According to the study of adsorption in BEEF-vdW (on RPBE's structures), a (311) slab of C15 W2Hf (slab: large) has a spread of the adsorption energy of H2O over BEEF-vdW's ensemble of 0.17 eV, a spread of the adsorption energy of NH3 over BEEF-vdW's ensemble of 0.18 eV and a spread of the adsorption energy of H2O less that of NH3 over BEEF-vdW's ensemble of 0.08 eV.